[r²SCAN with a full core hole] amorphous In-Ga-Zn oxide (In:Ga:Zn = 2:3:1), O atom (neighbours Ga at 1.90 Å (which has 5 O), In at 2.16 Å (5 O), In at 2.17 Å (6 O); 3.92 Å from the defect) at an O vacancy (charge 0; the missing O was bonded to 1 In and 2 Ga; nearest metals Ga at 1.4 Å, Ga at 1.7 Å, In at 2.3 Å, Ga at 3.5 Å and Zn at 3.6 Å), 1 eV broadening, energy scale calibrated to ZnO's measured peak (remark: such values missed their lab check; a learned potential made the glass): onset energy of the oxygen K-edge NEXAFS spectrum at the 0.25 Mb level = 531.90 eV, center of mass of the O K-edge XAS spectrum between 528 and 548 eV = 538.25 eV, location of the 1st of 3 maxima in the O K-edge absorption cross-section = 533.7 eV, O K-edge XAS peak position (peak 2 of 3) = 537.5 eV, energy position of peak 3 of 3 in the O K-edge absorption spectrum = 541.9 eV
[LAK with a full core hole on r²SCAN geometries] amorphous Ga-Zn oxide (Ga:Zn = 1:2), O atom (neighbours Zn at 1.94 Å (which has 4 O), Ga at 1.95 Å (5 O), Zn at 2.00 Å (5 O), Zn at 2.06 Å (5 O)), defect-free, quenched sample 3, 1 eV broadening, energy scale calibrated to ZnO's measured peak (remark: such values missed their lab check; a learned potential made the glass): onset energy of the oxygen K-edge NEXAFS spectrum at the 0.25 Mb level = 532.34 eV, center of mass of the O K-edge XAS spectrum between 528 and 548 eV = 538.84 eV, location of the 1st of 2 maxima in the O K-edge absorption cross-section = 534.9 eV, O K-edge XAS peak position (peak 2 of 2) = 540.9 eV
[LAK with a full core hole on r²SCAN geometries] non-crystalline In-Ga oxide of metal composition In:Ga = 1:5, O atom (neighbours Ga at 1.88 Å (which has 4 O), Ga at 1.91 Å (4 O), In at 2.14 Å (5 O)), quenched, defect-free, sample ID 8, 1 eV broadening applied, energy calibrant: measured ZnO peak (remark: such values missed their lab check; a learned potential made the glass): onset energy of the oxygen K-edge NEXAFS spectrum at the 0.25 Mb level = 532.57 eV, center of mass of the O K-edge XAS spectrum between 528 and 548 eV = 538.36 eV, location of the 1st of 2 maxima in the O K-edge absorption cross-section = 534.3 eV, O K-edge XAS peak position (peak 2 of 2) = 538.1 eV
[r²SCAN with a full core hole] non-crystalline Ga-Zn oxide of metal composition Ga:Zn = 2:1, O atom (neighbours Ga at 1.83 Å (which has 4 O), Ga at 1.89 Å (5 O), Zn at 1.94 Å (4 O)), quenched, defect-free, sample ID 6, 1 eV broadening applied, energy calibrant: measured ZnO peak (remark: such values missed their lab check; a learned potential made the glass): onset energy of the oxygen K-edge NEXAFS spectrum at the 0.25 Mb level = 532.81 eV, center of mass of the O K-edge XAS spectrum between 528 and 548 eV = 538.76 eV, location of the 1st of 2 maxima in the O K-edge absorption cross-section = 534.5 eV, O K-edge XAS peak position (peak 2 of 2) = 544.7 eV
[r²SCAN with half a core hole] non-crystalline Ga-Zn oxide of metal composition Ga:Zn = 5:1, O atom (of a hydroxyl; neighbours Ga at 1.90 Å (which has 4 O), Ga at 2.04 Å (5 O); H at 0.982 Å; 0.98 Å from the defect) at interstitial H (charge +1; as a hydroxyl; nearest metals Ga at 2.3 Å, Ga at 2.4 Å, Ga at 2.6 Å, Zn at 2.6 Å and Ga at 3.1 Å), convolved with a 1 eV broadening function, energies calibrated on the observed peak of ZnO (remark: such values missed their lab check; a learned potential made the glass): onset energy of the oxygen K-edge NEXAFS spectrum at the 0.25 Mb level = 534.28 eV, center of mass of the O K-edge XAS spectrum between 528 and 548 eV = 540.39 eV, location of the 1st of 3 maxima in the O K-edge absorption cross-section = 537.8 eV, O K-edge XAS peak position (peak 2 of 3) = 542.5 eV, energy position of peak 3 of 3 in the O K-edge absorption spectrum = 545.6 eV
[LAK with a full core hole on r²SCAN geometries] non-crystalline In-Ga oxide of metal composition In:Ga = 1:1, O atom (neighbours Ga at 1.89 Å (which has 4 O), Ga at 1.89 Å (4 O), Ga at 1.98 Å (5 O)), quenched, defect-free, sample ID 7, 1 eV broadening applied, energy calibrant: measured ZnO peak (remark: such values missed their lab check; a learned potential made the glass): onset energy of the oxygen K-edge NEXAFS spectrum at the 0.25 Mb level = 532.50 eV, center of mass of the O K-edge XAS spectrum between 528 and 548 eV = 538.48 eV, location of the 1st of 2 maxima in the O K-edge absorption cross-section = 535.3 eV, O K-edge XAS peak position (peak 2 of 2) = 540.1 eV
[LAK with a full core hole on r²SCAN geometries] In-Ga-Zn oxide (amorphous, 1:4:1 metal atomic ratio), O atom (neighbours Ga at 1.80 Å (which has 4 O), Ga at 2.03 Å (3 O), In at 2.11 Å (5 O); 3.17 Å from the defect) at an O vacancy (charge 0; the missing O was bonded to 1 In and 3 Ga; nearest metals Ga at 1.5 Å, Ga at 2.0 Å, Ga at 2.4 Å, In at 2.5 Å and Ga at 3.2 Å), convolved with a 1 eV broadening function, energies calibrated on the observed peak of ZnO (remark: such values missed their lab check; a learned potential made the glass): onset energy of the oxygen K-edge NEXAFS spectrum at the 0.25 Mb level = 531.50 eV, center of mass of the O K-edge XAS spectrum between 528 and 548 eV = 538.42 eV, location of the 1st of 3 maxima in the O K-edge absorption cross-section = 533.5 eV, O K-edge XAS peak position (peak 2 of 3) = 535.8 eV, energy position of peak 3 of 3 in the O K-edge absorption spectrum = 544.8 eV
[LAK with a full core hole on r²SCAN geometries] amorphous In-Ga oxide (In:Ga = 1:2), O atom (neighbours Ga at 1.87 Å (which has 4 O), Ga at 1.89 Å (4 O), Ga at 1.93 Å (4 O); 1.67 Å from the defect) at an O vacancy (charge +2; the missing O was bonded to 1 In and 2 Ga; nearest metals Ga at 2.0 Å, Ga at 2.1 Å, In at 2.2 Å, Ga at 3.3 Å and Ga at 3.5 Å), 1 eV broadening, energy scale calibrated to ZnO's measured peak (remark: such values missed their lab check; a learned potential made the glass): onset energy of the oxygen K-edge NEXAFS spectrum at the 0.25 Mb level = 533.13 eV, center of mass of the O K-edge XAS spectrum between 528 and 548 eV = 538.65 eV, location of the 1st of 2 maxima in the O K-edge absorption cross-section = 535.1 eV, O K-edge XAS peak position (peak 2 of 2) = 537.4 eV
[r²SCAN with half a core hole] amorphous InGaZnO4 of low density (5.24 g/cm³), O atom (neighbours Zn at 1.89 Å (which has 3 O), In at 2.11 Å (5 O), In at 2.17 Å (5 O); 2.7 Å from the defect) at an O vacancy (charge 0; the missing O was bonded to 2 Ga and 1 Zn; nearest metals Ga at 1.4 Å, Ga at 1.6 Å, Zn at 2.2 Å, Ga at 3.3 Å and In at 3.3 Å), 1 eV broadening, energy scale calibrated to ZnO's measured peak (remark: such values missed their lab check; a learned potential made the glass): onset energy of the oxygen K-edge NEXAFS spectrum at the 0.25 Mb level = 531.28 eV, center of mass of the O K-edge XAS spectrum between 528 and 548 eV = 538.25 eV, location of the 1st of 3 maxima in the O K-edge absorption cross-section = 533.3 eV, O K-edge XAS peak position (peak 2 of 3) = 536.4 eV, energy position of peak 3 of 3 in the O K-edge absorption spectrum = 545.1 eV
[LAK with a full core hole on r²SCAN geometries] non-crystalline In-Ga oxide of metal composition In:Ga = 2:1, O atom (neighbours In at 2.13 Å (which has 6 O), In at 2.13 Å (6 O), In at 2.14 Å (5 O), In at 2.45 Å (6 O)), quenched, defect-free, sample ID 7, 1 eV broadening applied, energy calibrant: measured ZnO peak (remark: such values missed their lab check; a learned potential made the glass): onset energy of the oxygen K-edge NEXAFS spectrum at the 0.25 Mb level = 531.55 eV, center of mass of the O K-edge XAS spectrum between 528 and 548 eV = 538.38 eV, location of the 1st of 3 maxima in the O K-edge absorption cross-section = 533.3 eV, O K-edge XAS peak position (peak 2 of 3) = 536.5 eV, energy position of peak 3 of 3 in the O K-edge absorption spectrum = 538.7 eV
[LAK with a full core hole on r²SCAN geometries] In-Ga-Zn oxide (amorphous, 1:3:6 metal atomic ratio), O atom (of a hydroxyl; neighbours Zn at 1.99 Å (which has 4 O), Zn at 2.01 Å (4 O), Zn at 2.04 Å (4 O); H at 0.971 Å; 0.97 Å from the defect) at interstitial H (charge +1; as a hydroxyl; nearest metals Zn at 2.5 Å, Zn at 2.5 Å, Zn at 2.6 Å, Ga at 3.1 Å and In at 3.6 Å), convolved with a 1 eV broadening function, energies calibrated on the observed peak of ZnO (remark: such values missed their lab check; a learned potential made the glass; includes a lasting rearrangement of the glass): onset energy of the oxygen K-edge NEXAFS spectrum at the 0.25 Mb level = 533.83 eV, center of mass of the O K-edge XAS spectrum between 528 and 548 eV = 539.49 eV, location of the 1st of 3 maxima in the O K-edge absorption cross-section = 535.6 eV, O K-edge XAS peak position (peak 2 of 3) = 538.1 eV, energy position of peak 3 of 3 in the O K-edge absorption spectrum = 546.8 eV
[LAK with a full core hole on r²SCAN geometries] In-Ga-Zn oxide (amorphous, 1:2:1 metal atomic ratio), O atom (of a hydroxyl; neighbours Ga at 1.87 Å (which has 4 O), Zn at 2.10 Å (5 O); H at 0.985 Å; 0.98 Å from the defect) at interstitial H (charge +1; as a hydroxyl; nearest metals Ga at 2.4 Å, Ga at 2.8 Å, Ga at 2.8 Å, Zn at 2.8 Å and Ga at 2.9 Å), convolved with a 1 eV broadening function, energies calibrated on the observed peak of ZnO (remark: such values missed their lab check; a learned potential made the glass; includes a lasting rearrangement of the glass): onset energy of the oxygen K-edge NEXAFS spectrum at the 0.25 Mb level = 533.60 eV, center of mass of the O K-edge XAS spectrum between 528 and 548 eV = 539.55 eV, location of the 1st of 2 maxima in the O K-edge absorption cross-section = 537.3 eV, O K-edge XAS peak position (peak 2 of 2) = 543.7 eV
[r²SCAN with a full core hole] non-crystalline In-Zn oxide of metal composition In:Zn = 5:1, O atom (neighbours Zn at 2.01 Å (which has 3 O), In at 2.05 Å (6 O), Zn at 2.09 Å (4 O), In at 2.18 Å (6 O); 2.76 Å from the defect) at an O vacancy (charge 0; the missing O was bonded to 1 In and 2 Zn; nearest metals Zn at 1.6 Å, Zn at 1.6 Å, In at 1.8 Å, In at 3.1 Å and In at 3.6 Å), convolved with a 1 eV broadening function, energies calibrated on the observed peak of ZnO (remark: such values missed their lab check; a learned potential made the glass): onset energy of the oxygen K-edge NEXAFS spectrum at the 0.25 Mb level = 531.69 eV, center of mass of the O K-edge XAS spectrum between 528 and 548 eV = 538.47 eV, location of the 1st of 2 maxima in the O K-edge absorption cross-section = 533.3 eV, O K-edge XAS peak position (peak 2 of 2) = 538.2 eV
[r²SCAN with half a core hole] non-crystalline In-Zn oxide of metal composition In:Zn = 2:1, O atom (of a hydroxyl; neighbours Zn at 2.12 Å (which has 4 O), In at 2.13 Å (5 O), In at 2.25 Å (6 O); H at 1.023 Å; 1.02 Å from the defect) at interstitial H (charge +1; as a hydroxyl; nearest metals In at 2.6 Å, In at 2.7 Å, In at 2.7 Å, Zn at 2.8 Å and In at 2.9 Å), convolved with a 1 eV broadening function, energies calibrated on the observed peak of ZnO (remark: such values missed their lab check; a learned potential made the glass; includes a lasting rearrangement of the glass): onset energy of the oxygen K-edge NEXAFS spectrum at the 0.25 Mb level = 533.03 eV, center of mass of the O K-edge XAS spectrum between 528 and 548 eV = 540.04 eV, location of the 1st of 2 maxima in the O K-edge absorption cross-section = 535.0 eV, O K-edge XAS peak position (peak 2 of 2) = 541.1 eV
[LAK with a full core hole on r²SCAN geometries] In-Ga-Zn oxide (amorphous, 3:2:1 metal atomic ratio), O atom (neighbours In at 2.06 Å (which has 5 O), In at 2.07 Å (6 O), In at 2.13 Å (5 O)), quenched, defect-free, sample ID 6, 1 eV broadening applied, energy calibrant: measured ZnO peak (remark: such values missed their lab check; a learned potential made the glass): onset energy of the oxygen K-edge NEXAFS spectrum at the 0.25 Mb level = 531.45 eV, center of mass of the O K-edge XAS spectrum between 528 and 548 eV = 538.22 eV, location of the 1st of 3 maxima in the O K-edge absorption cross-section = 533.0 eV, O K-edge XAS peak position (peak 2 of 3) = 536.5 eV, energy position of peak 3 of 3 in the O K-edge absorption spectrum = 538.7 eV
[r²SCAN with a full core hole] In-Ga-Zn oxide (amorphous, 2:1:1 metal atomic ratio), O atom (neighbours Ga at 1.82 Å (which has 4 O), Zn at 1.92 Å (4 O), In at 2.06 Å (5 O)), quenched, defect-free, sample ID 7, 1 eV broadening applied, energy calibrant: measured ZnO peak (remark: such values missed their lab check; a learned potential made the glass): onset energy of the oxygen K-edge NEXAFS spectrum at the 0.25 Mb level = 532.26 eV, center of mass of the O K-edge XAS spectrum between 528 and 548 eV = 538.64 eV, location of the 1st of 4 maxima in the O K-edge absorption cross-section = 534.5 eV, O K-edge XAS peak position (peak 2 of 4) = 536.5 eV, energy position of peak 3 of 4 in the O K-edge absorption spectrum = 539.5 eV, X-ray absorption peak energy Ep (O K edge, 4th of 4 peaks) = 544.2 eV
[r²SCAN with a full core hole] In-Ga-Zn oxide (amorphous, 1:3:2 metal atomic ratio), O atom (neighbours Ga at 1.83 Å (which has 4 O), Zn at 2.03 Å (4 O), Zn at 2.06 Å (4 O), In at 2.30 Å (6 O)), quenched, defect-free, sample ID 5, 1 eV broadening applied, energy calibrant: measured ZnO peak (remark: such values missed their lab check; a learned potential made the glass): onset energy of the oxygen K-edge NEXAFS spectrum at the 0.25 Mb level = 532.52 eV, center of mass of the O K-edge XAS spectrum between 528 and 548 eV = 538.32 eV, location of the 1st of 3 maxima in the O K-edge absorption cross-section = 535.0 eV, O K-edge XAS peak position (peak 2 of 3) = 539.5 eV, energy position of peak 3 of 3 in the O K-edge absorption spectrum = 544.7 eV
[r²SCAN with half a core hole] non-crystalline In-Zn oxide of metal composition In:Zn = 1:5, O atom (neighbours Zn at 1.96 Å (which has 4 O), Zn at 1.98 Å (4 O), Zn at 2.06 Å (5 O), In at 2.23 Å (6 O)), quenched, defect-free, sample ID 3, 1 eV broadening applied, energy calibrant: measured ZnO peak (remark: such values missed their lab check; a learned potential made the glass): onset energy of the oxygen K-edge NEXAFS spectrum at the 0.25 Mb level = 531.65 eV, center of mass of the O K-edge XAS spectrum between 528 and 548 eV = 538.52 eV, location of the 1st of 2 maxima in the O K-edge absorption cross-section = 534.1 eV, O K-edge XAS peak position (peak 2 of 2) = 536.6 eV
[r²SCAN with half a core hole] In-Ga-Zn oxide (amorphous, 2:2:1 metal atomic ratio), mean spectrum of 64 random O atoms, defect-free, 1 eV broadening, energy axis calibrated against the measured ZnO peak (remark: such values missed their lab check; a learned potential made the glass): onset energy of the oxygen K-edge NEXAFS spectrum at the 0.25 Mb level = 531.84 eV, center of mass of the O K-edge XAS spectrum between 528 and 548 eV = 538.77 eV, location of the 1st of 2 maxima in the O K-edge absorption cross-section = 534.5 eV, O K-edge XAS peak position (peak 2 of 2) = 538.2 eV
[r²SCAN with a full core hole] non-crystalline Ga-Zn oxide of metal composition Ga:Zn = 1:1, O atom (neighbours Ga at 1.83 Å (which has 4 O), Zn at 1.97 Å (4 O), Zn at 2.07 Å (4 O), Zn at 2.31 Å (4 O)), quenched, defect-free, sample ID 3, 1 eV broadening applied, energy calibrant: measured ZnO peak (remark: such values missed their lab check; a learned potential made the glass): onset energy of the oxygen K-edge NEXAFS spectrum at the 0.25 Mb level = 532.25 eV, center of mass of the O K-edge XAS spectrum between 528 and 548 eV = 538.40 eV, location of the 1st of 3 maxima in the O K-edge absorption cross-section = 533.9 eV, O K-edge XAS peak position (peak 2 of 3) = 537.6 eV, energy position of peak 3 of 3 in the O K-edge absorption spectrum = 543.5 eV
[r²SCAN with half a core hole] non-crystalline Ga-Zn oxide of metal composition Ga:Zn = 1:5, O atom (neighbours Zn at 1.92 Å (which has 3 O), Zn at 1.95 Å (4 O), Zn at 2.01 Å (4 O), Zn at 2.20 Å (4 O)), quenched, defect-free, sample ID 2, 1 eV broadening applied, energy calibrant: measured ZnO peak (remark: such values missed their lab check; a learned potential made the glass): onset energy of the oxygen K-edge NEXAFS spectrum at the 0.25 Mb level = 531.74 eV, center of mass of the O K-edge XAS spectrum between 528 and 548 eV = 538.61 eV, location of the 1st of 3 maxima in the O K-edge absorption cross-section = 533.1 eV, O K-edge XAS peak position (peak 2 of 3) = 537.0 eV, energy position of peak 3 of 3 in the O K-edge absorption spectrum = 542.9 eV
[r²SCAN with half a core hole] non-crystalline In-Zn oxide of metal composition In:Zn = 1:2, random O atom, defect-free (remark: such values missed their lab check; a learned potential made the glass): mean O K-edge onset energy of the 6 sites coordinated by 3 In and 1 Zn (at a cross section of 0.25 Mb, 1 eV broadening, aligned to the experimental ZnO peak) = 531.46 eV, mean O K-edge onset energy of the 19 sites coordinated by 1 In and 3 Zn (at a cross section of 0.25 Mb, 1 eV broadening, aligned to the experimental ZnO peak) = 531.73 eV, 3-site average of the K-shell photoabsorption threshold Eth of O in 4-fold Zn coordination (0.25 Mb crossing, 1 eV smearing, calibrated to the experimental ZnO peak position) = 532.15 eV, centroid of the O K-edge X-ray absorption spectrum between 528 and 548 eV, broadened by 1 eV, aligned to the experimental peak of ZnO and averaged over 56 sites = 538.56 eV, lowest O K-edge XAS centroid among 56 sites (528–548 eV window, 1 eV broadening, aligned to the experimental peak of ZnO) = 537.90 eV, O K-edge absorption centroid (528–548 eV, 1 eV broadening, calibrated to the measured ZnO peak, maximum over 56 sites) = 539.13 eV
[r²SCAN with a full core hole] In-Ga-Zn oxide (amorphous, 1:1:2 metal atomic ratio), O atom (neighbours Ga at 1.86 Å (which has 4 O), Zn at 2.06 Å (4 O), In at 2.12 Å (6 O), In at 2.23 Å (6 O)), quenched, defect-free, sample ID 5, 1 eV broadening applied, energy calibrant: measured ZnO peak (remark: such values missed their lab check; a learned potential made the glass): onset energy of the oxygen K-edge NEXAFS spectrum at the 0.25 Mb level = 532.62 eV, center of mass of the O K-edge XAS spectrum between 528 and 548 eV = 538.50 eV, location of the 1st of 2 maxima in the O K-edge absorption cross-section = 534.8 eV, O K-edge XAS peak position (peak 2 of 2) = 538.6 eV
[r²SCAN with half a core hole] amorphous In-Zn oxide (In:Zn = 1:1), O atom (neighbours Zn at 1.99 Å (which has 4 O), In at 2.10 Å (6 O), In at 2.23 Å (6 O), In at 2.28 Å (5 O)), defect-free, quenched sample 5, 1 eV broadening, energy scale calibrated to ZnO's measured peak (remark: such values missed their lab check; a learned potential made the glass): onset energy of the oxygen K-edge NEXAFS spectrum at the 0.25 Mb level = 531.68 eV, center of mass of the O K-edge XAS spectrum between 528 and 548 eV = 538.33 eV, location of the 1st of 2 maxima in the O K-edge absorption cross-section = 533.9 eV, O K-edge XAS peak position (peak 2 of 2) = 537.3 eV